Computed values

Formula  Space group  Case  Theory  Result
Mo2SSe3  P3m1  neutral S_i, calculated in a cell of 24 atoms  LDA  computed gap between the highest occupied and lowest unoccupied levels 0.196 eV
HfPt2S5Te  Cm  -  r2SCAN+D3(BJ)  E_f -0.8 eV/atom